marcasite FeTe₂ (Pnnm) | WC (remark: doubtful: the gap is so narrow that the bands may be crossed or inverted) | computed band gap: 0.06 eV [measured: band gap 0.92 eV (marcasite, polycrystal, thermal gap, from data above 600 K)]